DFT results

Compound & System & Method & Remark & Binding energy E$_b$ of the carbon 1s level with respect to the vacuum level of the surface without adsorbates (calibrated to one measured line) [eV] \\
\hline
dried amorphous SiO2, with strained, exposed Si and 1.4 free OH per nm² & C atom (bonded to 3 H and N; one of 4 alike) of intact adsorbed SiMe2(NMe2)2, coverage 0.69 per nm² & PBEsol ΔSCF on r2SCAN+rVV10 geometries & its lab check passed, but had no case like this; one small patch, and a learned potential made the glass; the surface is metastable, as it has a lower form & 291.78 \\